Calculated properties

Q: What does r²SCAN+rVV10 give for MoPtS₃Se in Pm?
A: The formation energy is -0.50 eV/atom.

Task: estimate the MACE-MPA-0 (machine-learned potential) result for Pb3SSeTe in P3m1.
Answer: formation energy -0.51 eV/atom

Task: estimate the PBEsol result for In2AuCl3 in P-3m1.
Answer: formation energy -0.44 eV/atom

Q: What does WC give for Sr₂TiSnO₆ in I4/m (remark: doubtful: it includes the strain energy of another functional's geometry)?
A: The formation energy is -2.76 eV/atom.

Q: What does revPBE give for WNbAl₆ in C2/m (remark: doubtful: it includes the strain energy of another functional's geometry)?
A: The formation energy is -0.25 eV/atom.

Task: estimate the PBEsol result for Hg₂Ga in P6̄2m.
Answer: formation energy 0.05 eV/atom

Q: What does PBEsol give for AlTaO₄ in I4₁/a?
A: The formation energy is -2.99 eV/atom.

Task: estimate the SevenNet-l3i5 (machine-learned potential) result for KLiNb₂O₆ in R3m (ordered, space group R3m, 20% unlike pairs).
Answer: formation energy -2.11 eV/atom